Crystal, Symmetry, Method, Result
orthorhombic Y₃Ir₂PtIn₂Sn, "Amm2, no. 38", r2SCAN meta-GGA, Fermi-level DOS projected onto Y 4d orbitals (per eV per Y atom) 0.80; Fermi-level DOS projected onto Ir 5d orbitals (per eV per Ir atom) 0.52; Fermi-level DOS projected onto Pt 5d orbitals (per eV per Pt atom) 0.24; Fermi-level DOS projected onto In 5s orbitals (per eV per In atom) 0.038; Fermi-level DOS projected onto In 5p orbitals (per eV per In atom) 0.69; Fermi-level DOS projected onto Sn 5s orbitals (per eV per Sn atom) 0.035
trigonal Y₃Al₄Si₆, "P3̄m1, no. 164", r2SCAN meta-GGA, Fermi-level DOS projected onto Y 4d orbitals (per eV per Y atom) 0.52; Fermi-level DOS projected onto Al 3p orbitals (per eV per Al atom) 0.12; Fermi-level DOS projected onto Si 3p orbitals (per eV per Si atom) 0.14
orthorhombic Y₅Pd₆, "Cmmm, no. 65", r2SCAN meta-GGA, Fermi-level DOS projected onto Y 4d orbitals (per eV per Y atom) 0.76; Fermi-level DOS projected onto Pd 4d orbitals (per eV per Pd atom) 0.16
tetragonal TiPd₅Ag₂, "I4/mmm, no. 139", r2SCAN meta-GGA, Fermi-level DOS projected onto Ti 3d orbitals (per eV per Ti atom) 1.10; Fermi-level DOS projected onto Pd 4d orbitals (per eV per Pd atom) 0.17; Fermi-level DOS projected onto Ag 4d orbitals (per eV per Ag atom) 0.061